Calculated properties

LiAu₃ (P6₃/mmc, no. 194); phonons alone in r2SCAN, at 300 K; r2SCAN electron mean free path at room temperature 28.1 nm